Computed values

When SrThF6 in R-3, no. 148 is calculated with HSE, the heat of formation is -4.19 eV/atom.

We ran optB88-vdW on ZnSiP2 in Pna21, no. 33 (remark: doubtful: it includes the strain energy of another functional's geometry) and found that its heat of formation is -0.27 eV/atom. Experiment gives ZnSiP2 (I-42d) a formation enthalpy of -123.9 kJ/mol.